Formula & Space group & Case & Functional & Remark & Substitution energy [eV] \\
\hline
TaNbMo$_6$ & P4/mmm, No. 123 & hafnium-for-niobium substitution, 1 in 4 & PBEsol & - & 0.18 \\
Cd$_4$S$_3$Te & R3m, No. 160 & chlorine-for-sulfur substitution (site 2 of 3), 1 in 12 & LDA & doubtful: it includes the strain energy of another functional's geometry & 0.40 \\
mitrofanovite Pt3Te4 & R-3m & Ag substituting for Pt (next to 3 Pt and 3 Te), 1 in 12 & r²SCAN+SOC & doubtful: it includes the strain energy of another functional's geometry & 1.19 \\
KCd$_4$As$_3$ & R-3m, No. 166 & sulfur-for-arsenic substitution (8-fold site), 1 in 12 & HSE06 & doubtful: it includes the strain energy of another functional's geometry & -0.05 \\
Mo3Al2C & P4132 & Cd substituting for Al, 1 in 8 & LDA & doubtful: it includes the strain energy of another functional's geometry & 0.91 \\
Y$_2$V$_2$O$_7$ & Fd-3m, No. 227 & indium-for-vanadium substitution, 1 in 8 & HSE06 & doubtful: it includes the strain energy of another functional's geometry & 4.91 \\
TaNb$_3$As$_2$P$_2$ & P1, No. 1 & titanium-for-niobium substitution (next to 2 As and 4 P), 1 in 9 & PBEsol & - & -0.05 \\
Sr$_3$CoRuO$_6$ & R-3c, No. 167 & tantalum-for-ruthenium substitution, 1 in 4 & HSE06 & doubtful: it includes the strain energy of another functional's geometry & -5.59 \\
Sr$_3$Cu$_4$Al$_2$ & C2/m, No. 12 & potassium-for-strontium substitution (15-fold site), 1 in 9 & r²SCAN+SOC & doubtful: it includes the strain energy of another functional's geometry & 1.19 \\
Ba$_2$CaMoO$_6$ & C2/m, No. 12 & sulfur-for-oxygen substitution (4-fold site), 1 in 18 & PBEsol & - & 3.07 \\
Cr3Si-type Mo$_3$Pt & - & vanadium-for-molybdenum substitution, 1 in 24 & PET-OMat-S (machine-learned potential) & - & -0.37 \\
TaCoNiSi$_3$ & R3m, No. 160 & aluminum-for-silicon substitution (next to 3 Co and 1 Ni), 1 in 12 & optPBE-vdW & doubtful: it includes the strain energy of another functional's geometry & 0.16 \\
HfTa$_2$Nb$_3$N$_6$ & P-6m2, No. 187 & carbon-for-nitrogen substitution (next to 6 Nb), 1 in 24 & MACE-MPA-0 (machine-learned potential) & - & 1.83 \\
Hg10SSeTe8 & P1 & Sb substituting for Te (site 7 of 8), 1 in 16 & HSE06 & doubtful: it includes the strain energy of another functional's geometry & 1.10 \\
Bi$_3$SbSe$_3$Te$_3$ & Cm, No. 8 & hafnium-for-bismuth substitution (site 2 of 3), 1 in 9 & LDA & doubtful: it includes the strain energy of another functional's geometry & -1.57 \\
SrCa$_8$Sb$_6$ & R-3, No. 148 & tin-for-antimony substitution, 1 in 12 & PBEsol & - & 1.45 \\